Simulation summary

## electron-impact dissociative ionization of gaseous BCl$_{2}$(acac) to neutral BCl$_{2}$ and a rearranged acac⁺ cation, with 2 electrons leaving, acac: acetylacetonato
CCSD(T)//ωB97X-D3(BJ) results
remark: not checked against measurements
thermodynamic threshold (T = 0 K): 14.11 eV

## gas-phase ion-pair formation e⁻ + InMe2(nBu) → InMe2⁻ + nBu⁺ (rearranged) + e⁻
CCSD(T)//ωB97X-D3(BJ) results
remark: not checked against measurements
thermodynamic threshold (T = 0 K): 8.42 eV

## gas-phase dissociative ionization e⁻ + Ni(OH)(dmap) → Ni(OH) + dmap⁺ (rearranged) + 2 e⁻, dmap: 1-dimethylamino-2-propoxo
r2SCAN-D4//ωB97X-D3(BJ) results
remark: not checked against measurements
thermodynamic threshold (T = 0 K): 9.09 eV

## the gas-phase ion-pair formation e⁻ + CoCl2(NHMe2) → CoCl2⁻ + HNMe2⁺ + e⁻
CCSD(T)//ωB97X-D3(BJ) results
remark: not checked against measurements
thermodynamic threshold (T = 0 K): 7.27 eV

## gas-phase dissociative ionization e⁻ + SbCl3(OMe2) → SbCl3 + Me2O⁺ + 2 e⁻
r2SCAN-D4//ωB97X-D3(BJ) results
remark: not checked against measurements
thermodynamic threshold (T = 0 K): 9.84 eV

## gas-phase dissociative ionization e⁻ + AsMe2(OiPr) → AsMe2 + OiPr⁺ (rearranged) + 2 e⁻
B2GP-PLYP-D3(BJ)//ωB97X-D3(BJ) results
remark: not checked against measurements
thermodynamic threshold (T = 0 K): 8.76 eV

## gas-phase DEA channel SnCl$_{4}$(PH$_{3}$) + e⁻ → SnCl$_{4}$⁻ + PH$_{3}$
CCSD(T)//ωB97X-D3(BJ) results
remark: not checked against measurements
thermodynamic threshold (T = 0 K): -2.30 eV

## gas-phase ion-pair formation e⁻ + GeH(NMe2) → GeH⁻ + NMe2⁺ (rearranged) + e⁻
r2SCAN-D4//ωB97X-D3(BJ) results
remark: not checked against measurements
thermodynamic threshold (T = 0 K): 7.83 eV